compound, symmetry, case, functional, specific surface energy [J m⁻²]
Al1 Ir1 Ru1 Ti1, #216, (110) face, r²SCAN, 2.8